PBEsol on rescaled r²SCAN geometries run on CuAl₂ in I4/mcm, #140, bromine hopping between interstitial positions (remark: not checked against measurements; the small cell strains the interstitial, raising its energy; the small cell strains the saddle, raising its energy; the whole cell distorts at a saddle, so it may depend much on the cell's size; one hop wasn't confirmed by a DFT saddle, so a barrier may be higher) finished: migration barrier for diffusion in three dimensions (without zero-point energy) = 1.71 eV, migration barrier for diffusion in three dimensions (with zero-point energy from r2SCAN) = 1.70 eV